DFT results

* trigonal Na2LiF6 (P321): DFT (PBEsol) (remark: doubtful: a missing or small moment may come from starting with too little spin, or none) heat of formation -1.6 eV/atom